DFT results

Calculations on Cd1 In2 Se4 (space group I-42m, No. 121) with DFT-HSE06 yield a theoretical E_g (direct) of 1.66 eV, a theoretical E_gap with SO coupling of 1.52 eV and a theoretical SOC-corrected minimum direct gap of 1.52 eV. When Cd1 In2 Se4 (phase not stated) is measured, the band gap is 1.55 eV (298 K). When Cd1 In2 Se4 (β) is measured, the smallest direct gap is 1.49 eV (300 K, unpolarized, absorption).

With DFT-HSE06, we obtain for Ga1 Se3 Si1 (space group P-31m, No. 162) a theoretical E_g (direct) of 1.98 eV and a theoretical E_gap with SO coupling of 1.57 eV.

Calculations on Cs3KAu2O (space group Immm) with DFT-HSE06 yield a theoretical E_g (direct) of 1.44 eV, a theoretical E_gap with SO coupling of 1.20 eV and a theoretical SOC-corrected minimum direct gap of 1.38 eV.

With DFT-HSE06, we obtain for C10H10N2O7S2Zn2 (space group C2/c) a theoretical E_g (direct) of 3.58 eV and a theoretical E_gap with SO coupling of 3.33 eV.

Calculations on La2 Sr1 Te4 (space group I-42d, No. 122) with r2SCAN+rVV10 yield a theoretical E_g (direct) of 1.61 eV and a theoretical E_gap with SO coupling of 1.36 eV.

Calculations on La4 O1 Se6 V1 (space group P63mc, No. 186) with DFT-HSE06 yield a theoretical E_g (direct) of 2.92 eV.

With DFT-HSE06, we obtain for C8H7O9Tb (space group P-1, No. 2) (remark: 4f levels left out) a theoretical E_g (direct) of 6.14 eV.

Calculations on La7 O7 Se5 V1 (space group Cmcm, No. 63) with DFT-HSE06 yield a theoretical E_g (direct) of 2.35 eV.

With DFT-HSE06, we obtain for Cs2 Pa1 S4 Tl1 (space group P2/m, No. 10) a theoretical E_g (direct) of 2.30 eV, a theoretical E_gap with SO coupling of 1.84 eV and a theoretical SOC-corrected minimum direct gap of 2.06 eV.

With DFT-HSE06, we obtain for Sr1 Te4 Y2 (space group Pnma, No. 62) a theoretical E_g (direct) of 1.45 eV, a theoretical E_gap with SO coupling of 1.24 eV and a theoretical SOC-corrected minimum direct gap of 1.24 eV.

Calculations on C6H8CuIN2 (space group P21/c, No. 14) with r2SCAN+rVV10 yield a theoretical E_g (direct) of 1.33 eV and a theoretical E_gap with SO coupling of 0.84 eV.

Calculations on Ba1 Cu1 Sb1 (space group P63/mmc, No. 194) with DFT-HSE06 yield a theoretical E_g (direct) of 0.61 eV and a theoretical E_gap with SO coupling of 0.00 eV.

With r2SCAN+U, we obtain for Ag1 F6 Fe1 Na1 (space group P42nm, No. 102) a theoretical E_g (direct) of 0.50 eV.

With DFT-r2SCAN, we obtain for CsMgNpF6 (space group Imma) a theoretical E_g (direct) of 1.93 eV and a theoretical E_gap with SO coupling of 1.71 eV.

With DFT-HSE06, we obtain for T-La2CuO4 (space group I4/mmm) a theoretical E_g (direct) of 3.18 eV.

With DFT-HSE06, we obtain for PrNdCl6 (space group P-6) (remark: 4f levels left out) a theoretical E_g (direct) of 5.64 eV.

Calculations on zinc-blende InSb (space group F-43m) with GW (G0W0@HSE06) yield a theoretical E_g (direct) of 0.36 eV, a Z(VBM) of 0.76 and a renormalisation factor Z at the conduction-band minimum of 0.77. When it is measured, the band gap is 0.17 eV (zincblende, 300 K).

Calculations on Fr1 O8 Se2 Y1 (space group P-3, No. 147) with DFT-HSE06 yield a theoretical E_g (direct) of 6.21 eV, a theoretical E_gap with SO coupling of 6.14 eV and a theoretical SOC-corrected minimum direct gap of 6.14 eV.

Calculations on Br8 K2 V3 (space group C2/m, No. 12) with DFT-HSE06 yield a theoretical E_g (direct) of 4.03 eV.

Calculations on CoSnF6·6H2O (space group P-1, No. 2) with DFT-HSE06 yield a theoretical E_g (direct) of 4.23 eV and a theoretical E_gap with SO coupling of 4.16 eV.

Calculations on Ba1 Cu1 O2 (space group R-3m, No. 166) with DFT-HSE06 yield a theoretical E_g (direct) of 2.12 eV.

Calculations on C4H14Cl2N2Pd (space group P21/c) with DFT-HSE06 yield a theoretical E_g (direct) of 4.18 eV and a theoretical E_gap with SO coupling of 4.08 eV.

With DFT-r2SCAN, we obtain for AgWO4 (space group P2/c) a theoretical E_g (direct) of 0.41 eV and a theoretical E_gap with SO coupling of 0.20 eV.

Calculations on Br2 Ca2 Cu1 O2 (space group I4/mmm, No. 139) with GW (G0W0@r2SCAN) yield a theoretical E_g (direct) of 2.39 eV, a Z(VBM) of 0.68 and a renormalisation factor Z at the conduction-band minimum of 0.66.